According to ωB97M-V//ωB97X-D3(BJ), the gas-phase dissociative electron attachment e⁻ + RuH → Ru⁻ + H (remark: not checked against measurements; an atom's spin-orbit lowering may be too small) has a thermochemical threshold energy at 0 K of 1.79 eV.

According to B2GP-PLYP-D3(BJ)//ωB97X-D3(BJ), gaseous Mn(EtCp)2 (name: bis(ethylcyclopentadienyl)manganese) (remark: a ground state's spin is unsure) has an electronic energy of the sextet relative to the doublet of -0.04 eV.

According to rev-vdW-DF2, the band of the rock of CH3 bonded to Si (mixed with the motion of the slab's own bonds; the higher in wavenumber of 2 such; 11 modes per cell) on amorphous SiO2 with 4.1 Si-CH3 per nm² (1.5 nm² supercell) (remark: not checked against measurements; one small patch, and a learned potential made the glass; less sure, as it couples to atoms that were held) has an infrared intensity (per cell, field normal to the surface) of 120 km/mol.

At the r2SCAN on r2SCAN+rVV10 geometries level, substitutionally doped 2H-MoS2 (P63/mmc, V on Mo, site fraction 12.5%, N_V = 2.3×10²¹ cm⁻³) (layered bulk, periodic dopants (q = 0), undoped r2SCAN+rVV10 cell, w/o SOC) (remark: the same calculation in HSE06 missed its lab check) shows an optical effective mass along c (undoped host with as many holes in rigid bands) of 1.17 m_e and an optical effective mass perpendicular to c (undoped host with as many holes in rigid bands) of 0.885 m_e.

According to GGA-PBEsol, Gd-doped rutile TiO2 with 2 Gd replacing Ti and 1 O vacancy per 16 formula units (lowest-energy configuration found, relaxed to zero stress, space group P1, parent rutile axes with a ≤ b) (remark: not checked against measurements; the rutile cell is partly reconstructed; the rutile cell can't hold a distortion that may lower it; undoped rutile TiO2 comes out much too soft; includes local shifts around the defects) has a mean polar displacement of Ti along a of 0.055 Å, a mean polar displacement of Ti along b of 0.052 Å and a mean polar displacement of Ti along c of 0.037 Å.

At the r2SCAN+rVV10 level, the etch step *Ti + *OH + HCl(g) → *Ti-Cl + H2O(g) (HCl turning OH into H2O; once the site has reacted with 1 HCl) on anatase TiO2(101) without adsorbates (surface unit cell of 1.16 nm²) shows a Bader charge of the reacting O atom at the transition state of -1.25 e, a Bader charge of the reacting Cl atom at the transition state of -0.49 e and a Bader charge of the reacting H atom at the transition state of 0.48 e.

According to r2SCAN+rVV10, the ligand transfer F* + NbCl5 → Cl* + NbFCl4, which hands Cl to a top Hf atom (originally bonded to 5 F and 3 O) on fluorinated monoclinic HfO2(-111), with 18.3 F per nm² (1.31 nm² cell) (remark: this method missed its lab check on barriers; a higher saddle may lie on the way; the starting site has a lower form; the surface is metastable, as it has a lower form) has an activation barrier (from the adsorbed state) of 0.72 eV, a transition-state energy (relative to the separated reactants) of -0.12 eV and a reverse barrier (from the adsorbed products) of 0.77 eV.

According to r2SCAN+rVV10//rev-vdW-DF2, the Langmuir–Hinshelwood step Br* + NH3* → NH2* + HBr* over silicon-terminated C49-TiSi2(021) (a < c < b cell) (remark: not checked against measurements) has a reaction energy (each species adsorbed separately) of 0.74 eV.

At the r²SCAN level, a random zinc-blende Zn0.75Cd0.25Se alloy shows a mean Bader charge of Zn of 0.84 e, a mean Bader charge of Cd of 0.81 e and a mean Bader charge of Se of -0.83 e.

According to GGA-PBEsol, Zr-substituted perovskite SrTiO3 (1 Zr on Ti sites per 4 formula units) (film: (001), lattice clamped to: SrRuO3, space group: P1, axes: pseudocubic a ≤ b, single domain, 0 K, fixed strain) (remark: the same calculation in r2SCAN+rVV10 missed its lab check; functionals give different space groups; for one orientation of the dopants; the cell is polar, so this may be a frozen ferroelectric's response; r2SCAN+rVV10 missed a lab check of how strain shifts anatase's soft mode; omits the quantum motion that keeps real SrTiO3 non-polar) has a polarization induced by 1 MV/cm (normal to the film, in the softer sense) of 4.06 μC/cm² and an energy density stored at 1 MV/cm (normal to the film, in the softer sense) of 2.07 J/cm³.

According to r2SCAN+rVV10, 1-hexene adsorbed on W(110) (clean surface) (1.13 nm² surface unit cell) has a shortest distance from the molecule's C to the surface's W of 2.17 Å, a shortest distance from the molecule's H to the surface's W of 2.00 Å, an elongation of the molecule's most stretched C-C bond on adsorption of 14 % and a net Bader charge of the adsorbed molecule of -0.92 e.

At the r2SCAN with semicore states level, an O atom (bonded to 3 In and 1 Zn at 2.04 to 2.13 Å) in amorphous In-Zn-O with In:Zn = 5:1 (sample 1, generated by quenching, no defect introduced) (remark: such values missed their lab check; a learned potential made the glass) shows a quadrupole coupling C_Q of ¹⁷O of -2.98 MHz.